wolframite-type manganese molybdate, -0.75% biaxial strain in the (001) plane by MS-PBEl -> magnetic moment per atom 0.83 μB per atom
Cs2NaCrI6 (cesium sodium chromium iodide) (space group P-3m1) by PET-OMat-S (machine-learned potential) -> ΔHf -1.18 eV atom⁻¹
Sn4Si7C (space group P3m1) by DFT-LDA -> density of states within about 0.4 eV of the Fermi energy 0.158 states/eV per atom
AgLiWO4 (silver lithium tungsten oxide) (space group I-4) by RPA@r²SCAN (remark: doubtful: it includes the strain energy of another functional's geometry) -> ΔHf -1.78 eV atom⁻¹
HfZr5Se6 (hafnium zirconium selenide) (space group P-62m) by HSE06 hybrid DFT (remark: without LO-TO splitting) -> highest optical phonon frequency at Γ 281 cm^-1
HfTi2Cr2N5 (hafnium titanium chromium nitride) (space group R3m) by DFT-LDA -> density of states within about 0.2 eV of the Fermi energy 0.470 states/eV per atom, spin polarization ratio near the Fermi energy 19.20 %, largest single-site spin moment (m_max) 2.406 μ_B
zinc-blende magnesium selenide (space group F-43m), +3% biaxial strain in the (001) plane, other dimensions held by DSH -> theoretical smallest valence-to-conduction band gap at the same k-point 4.178 eV, median energy of optical excitations 7.895 eV; vs observed: unstrained MgSe (zincblende, F-43m): band gap 4.0 eV
HfAl2F8 (hafnium aluminum fluoride) (space group C2/m) by HSE06 hybrid DFT (remark: doubtful) -> electron effective mass 5.84 m_e
Cu4Zn3 (space group Immm), at 7.5 GPa by r2SCAN meta-GGA -> distance from Zn to its farthest first-shell neighbor 2.640 Å, volumetric strain -4.739 %
Au3Cu (space group Pmmn) by HSE06 hybrid DFT -> ΔHf -0.03 eV atom⁻¹; vs observed: Au3Cu (phase not stated): formation enthalpy -16.1 kJ/mol (298 K)
SnGa2NiAg2La3 (space group Amm2) by r²SCAN+rVV10 -> theoretical band gap 0.00 eV
Sc6Lu2SbAs7 (space group Imm2) by r2SCAN meta-GGA -> lattice parameter a 7.917 Å, lattice constant b 11.16 Å, c-axis lattice parameter 7.900 Å, ρ_calc 6.025 g/cm^3, mean distance to the closest neighbouring atom 2.751 Å, d_min(Sb–first shell) 2.826 Å